Simulation summary

HSEsol gives CaLaAgGa (space group F$\bar{4}$3m, #216) an elastic constant C44 of 35.31 GPa, a Poisson's ratio (Hill average) of 0.292, a longitudinal speed of sound in a polycrystal of 3.847 km/s, a transverse speed of sound in a polycrystal of 2.085 km/s and an elastic Debye temperature of 235.1 K. MACE-MPA-0+D3(BJ) (machine-learned potential) predicts that K$_5$AuO$_2$Se (space group P4/mmm, #123) has an elastic constant C44 of 7.14 GPa, a Poisson's ratio (Hill average) of 0.303, a longitudinal speed of sound in a polycrystal of 3.563 km/s, a transverse speed of sound in a polycrystal of 1.893 km/s and an elastic Debye temperature of 208.5 K. PET-OMat-S (machine-learned potential) gives Fe$_2$Co$_2$PtNi (space group P4/mmm, #123) an elastic constant C44 of 107.3 GPa and a Poisson's ratio (Hill average) of 0.370. PET-OMat-S (machine-learned potential) gives NbPd (space group P4/nmm, #129) an elastic constant C44 of 85.91 GPa and a Poisson's ratio (Hill average) of 0.388. PET-OMat-S (machine-learned potential) predicts that Rh$_2$PtGa (space group P4/mmm, #123) has an elastic constant C44 of 124.3 GPa, a Poisson's ratio (Hill average) of 0.337, a longitudinal speed of sound in a polycrystal of 4.788 km/s, a transverse speed of sound in a polycrystal of 2.373 km/s and an elastic Debye temperature of 324.7 K. PET-OMat-S (machine-learned potential) gives CaLaAuCu (space group P3m1, #156) an elastic constant C44 of 16.79 GPa, a Poisson's ratio (Hill average) of 0.348, a longitudinal speed of sound in a polycrystal of 3.303 km/s, a transverse speed of sound in a polycrystal of 1.595 km/s and an elastic Debye temperature of 177.9 K. PET-OMAD-S (machine-learned potential) gives Ca$_2$PI (space group R$\bar{3}$m, #166) an elastic constant C44 of 19.06 GPa, a Poisson's ratio (Hill average) of 0.240, a longitudinal speed of sound in a polycrystal of 4.233 km/s, a transverse speed of sound in a polycrystal of 2.475 km/s and an elastic Debye temperature of 267.4 K. PET-MAD-S 1.6+D3(BJ) (machine-learned potential) predicts that ordered Zn$_{0.25}$Hg$_{0.75}$Se (space group I$\bar{4}$2m, #121) has an elastic constant C44 of 23.06 GPa, a Poisson's ratio (Hill average) of 0.363, a longitudinal speed of sound in a polycrystal of 3.142 km/s, a transverse speed of sound in a polycrystal of 1.458 km/s and an elastic Debye temperature of 162.4 K. PET-OMAD-S (machine-learned potential) predicts that SrPdCuGe2 (space group I-4m2) has an elastic constant C44 of 39.75 GPa, a Poisson's ratio (Hill average) of 0.303, a longitudinal speed of sound in a polycrystal of 4.243 km/s, a transverse speed of sound in a polycrystal of 2.258 km/s and an elastic Debye temperature of 282.8 K. HISS gives KRuF$_6$ (potassium hexafluororuthenate(V)) (space group R$\bar{3}$, #148) an elastic constant C44 of 9.48 GPa, a largest spin moment on one atom of 1.966 μB, a Poisson's ratio (Hill average) of 0.243, a longitudinal speed of sound in a polycrystal of 2.394 km/s, a transverse speed of sound in a polycrystal of 1.395 km/s and an elastic Debye temperature of 162.5 K. PET-OMAD-S (machine-learned potential) predicts that TaWVC$_3$ (space group R3, #146) has an elastic constant C44 of 158.9 GPa, a Poisson's ratio (Hill average) of 0.257, a longitudinal speed of sound in a polycrystal of 6.643 km/s, a transverse speed of sound in a polycrystal of 3.801 km/s and an elastic Debye temperature of 579.2 K. PET-OMat-S (machine-learned potential) gives MgCu2SnTe4 (space group P-42m) an elastic constant C44 of 22.19 GPa, a Poisson's ratio (Hill average) of 0.327, a longitudinal speed of sound in a polycrystal of 3.479 km/s, a transverse speed of sound in a polycrystal of 1.764 km/s and an elastic Debye temperature of 188.1 K. PET-OMat-S (machine-learned potential) predicts that Sc$_3$AuIn$_2$ (space group P4/mmm, #123) has an elastic constant C44 of 54.03 GPa, a Poisson's ratio (Hill average) of 0.288, a longitudinal speed of sound in a polycrystal of 4.112 km/s, a transverse speed of sound in a polycrystal of 2.242 km/s and an elastic Debye temperature of 266.6 K. GFN1-xTB (tight binding) gives HfSi$_3$C$_4$ (space group P$\bar{4}$m2, #115) (remark: doubtful: the cell is unstable against strain in DFT) an elastic constant C44 of 27.25 GPa, a Poisson's ratio (Hill average) of 0.354, a longitudinal speed of sound in a polycrystal of 6.793 km/s, a transverse speed of sound in a polycrystal of 3.226 km/s and an elastic Debye temperature of 465.6 K. PET-OMat-S (machine-learned potential) gives Sr$_2$Ir$_3$Au (space group R$\bar{3}$m, #166) an elastic constant C44 of 51.37 GPa, a Poisson's ratio (Hill average) of 0.309, a longitudinal speed of sound in a polycrystal of 3.868 km/s, a transverse speed of sound in a polycrystal of 2.032 km/s and an elastic Debye temperature of 249.2 K. optB88-vdW gives IrIn$_2$ (space group Fm$\bar{3}$m, #225) an elastic constant C44 of 27.02 GPa, a Poisson's ratio (Hill average) of 0.382, a longitudinal speed of sound in a polycrystal of 3.671 km/s, a transverse speed of sound in a polycrystal of 1.607 km/s and an elastic Debye temperature of 191.6 K.